## trigonal Ba3Cr3N8 (P3m1)
r2SCAN results
theoretical density: 5.42 g/cc
energy relative to the most stable decomposition products: 239 meV/atom
cohesion energy: 4.55 eV/atom
DOS(EF): 0.41 per eV per atom

## SrMn2H6 (P6/mmm)
r2SCAN results
magnetic moment per atom: 0.0 μ_B/atom

## tetragonal Mn2PtGa (I4/mmm)
r2SCAN results
average volume per atom: 15 Å3/atom

## TiFe2Co5 (P4/mmm)
r2SCAN results
magnetic moment per atom: 1.7 μ_B/atom

## BaMn(CO3)2 (R-3)
r2SCAN results
magnetic moment per atom: 0.0 μ_B/atom

## rhombohedral K3Cu3Si2O7 (R32)
HSE06 results
calculated lowest direct bandgap: 4.02 eV

## TlRuO3 (P-31m)
r2SCAN results
average volume per atom: 22 Å3/atom

## cubic Rb2GeBr6 (Fm-3m)
HSE06 results
calculated lowest direct bandgap: 1.60 eV

## SrCuScS3 (Cmcm)
HSE06 results
calculated lowest direct bandgap: 2.14 eV

## K2IBr3 (R-3m)
r2SCAN results
enthalpy of formation: -1.3 eV/atom

## hexagonal KCuTe (P63/mmc)
r2SCAN results
theoretical density: 4.46 g/cc
energy relative to the most stable decomposition products: -20 meV/atom

## tetragonal Li2ZnO2 (P-42m)
r²SCANh results
enthalpy of formation: -1.7 eV/atom